Simulation summary

1. Al3GaAs4 (P-43m), neutral Al vacancy, 32-atom cell: DFT-PBEsol (remark: doubtful: the moment doesn't fit the electron count, so bands are partly filled on this k-mesh) net spin moment of the cell 1.864 μB, largest spin moment on one atom 0.122 μB